Computed values

Within r²SCAN, monoclinic O₇P₂V in P2₁ is found to have a density of 2.97 g/cm³, an energy above competing phases of -6 meV/atom and a cohesive energy of 5.56 eV/atom.

orthorhombic Li₂SnSe₃ (lithium tin selenide) in Imm2 was studied in DD-RSH-CAM with spin-orbit coupling, where its calculated band gap equals 2.55 eV.

monoclinic CaSO₄·2H₂O in C2/c was studied in r²SCAN+rVV10, where its formation energy equals -1.75 eV/atom. In experiments on it, the formation enthalpy is -2022.6 kJ/mol for CaSO4(H2O)2, or -1.7469 eV/atom (selenite (gypsum), single crystal, 298 K).

Within r²SCAN, orthorhombic FMn₂O₂ in Imma is found to have a largest atomic moment of 3.95 μB, a magnetisation of 0.16 T, a size of the spin polarisation at Fermi level of 22 % and a lead of parallel spins over the best other order of -44 meV per magnetic atom.

tetragonal Lu₂O₈SeZr in I-4 was studied in r²SCAN, where its volume equals 11.9 Å³/atom.

CaLuAgTe3 in R3m was studied in HSE, where its calculated least direct gap equals 2.53 eV.

Within HSE, cubic ScSb (scandium antimonide) in Pm-3m is found to have a calculated band gap of 0.00 eV.

Within r²SCAN, monoclinic CClEuO₂ in C2/m is found to have a volume of 15.5 Å³/atom.

hexagonal CsPbI₃ (cesium lead iodide) in P6₃/mmc was studied in HSE, where its calculated least direct gap equals 3.22 eV.

Er3Ni2Al2Si2 in Amm2 was studied in GGA-PBEsol, where its volume equals 17.2 Å³/atom.

Within r²SCAN, NaCl-type MnN is found to have a density of 6.23 g/cm³, an energy above competing phases of -97 meV/atom, a cohesive energy of 4.60 eV/atom and a states at Fermi level of 0.30 per eV per atom.

hexagonal Li-Cu-Be compound LiCuBe₄ in P6₃mc was studied in r²SCAN, where its shear modulus equals 113.6 GPa and its Young's modulus equals 249 GPa.